Calculated properties

At the r2SCAN+rVV10 level, SrLa₂As₃ (space group P-3m1) shows a quadrupole coupling size (La) of 8.25 MHz and a highest NQR line (La) of 1.77 MHz.

According to r2SCAN+rVV10, Rb2GaNpS5 (space group Cmc21) has an electrons per atom (filled shells, Rb 4p) of 6.0, a band centre from the valence band top (filled shells, Rb 4p) of -10.18 eV, an electrons per atom (filled shells, Ga 4s) of 1.0, a band centre from the valence band top (filled shells, Ga 4s) of -7.65 eV, an electrons per atom (filled shells, Ga 4p) of 1.7 and an electrons per atom (filled shells, Np 6d) of 2.5.

At the r²SCAN level, Ti₄AuC₂Bi (space group P-6m2) shows an interband ε2 (0.5 eV) of 111, an interband ε2 (0.75 eV) of 59, an interband ε2 (1 eV) of 35, an interband ε2 (1.25 eV) of 29, an interband ε2 (1.5 eV) of 23 and an interband ε2 (2 eV) of 18.

At the r²SCAN level, Sc4CoZn (space group C2/c) shows a plasma frequency of 1.56 eV, a rms Fermi velocity of 1.65 ×10⁵ m/s, a resistivity times mean free path of 36.6 ×10⁻¹⁶ Ω m², a lowest plasma frequency of 1.42 eV, a highest plasma frequency of 1.70 eV and a resistivity times mean free path along best axis of 33.3 ×10⁻¹⁶ Ω m².